Calculations on Fe substituting for Ti (FeTi) in rutile TiO2 (No. 136) (charge +2, spin 2, about Cs symmetry, nucleus: Ti with 6 O at 1.86 to 2.08 Å, 2.98 Å from the atom with the most spin) with HSE06 (remark: hardly checked against measurements for such a metal) yield an isotropic hyperfine parameter a for ⁴⁷Ti of -1.93 MHz and a ⁴⁷Ti anisotropic hyperfine coupling b (A∥ = a + 2b) of -0.42 MHz.